DFT results

bare (110) face of RuAl, surface Ru atom (bonded to 6 Al and 4 Ru, and to Ga of the adsorbate; level with the adsorbate-free surface's top heavy atom) beside reacted GaCl3 (split into ClGa (on Ru) and 2 × Cl (on Al and Ru)), surface concentration Γ = 1.00 nm⁻² by r2SCAN+rVV10 (remark: other products may be lower) -> min. Ru-Al bond distance 2.53 Å, maximum Ru–Al bond length 2.61 Å, shortest Ru–Ru bond 2.86 Å, max. Ru-Ru bond distance 3.13 Å, Ru–Ga bond length to the adsorbate 2.38 Å